{"formula": "one Sc atom on free-standing monolayer 1H-TaS2 with O in place of one S of the upper face", "case": "at the transition state for passing through", "xc": "rev-vdW-DF2", "shortest Sc-Ta distance [Å]": 2.79, "deformation energy of the sheet [eV]": 5.38}